First-principles data

Formula & Symmetry & Theory & θD from the mean sound velocity [K] \\
\hline
CaLa2PtAl3Ge2 & Amm2 & PBEsol & 329.5 \\
CdMg3O4 & Cmmm & LDA & 670.4 \\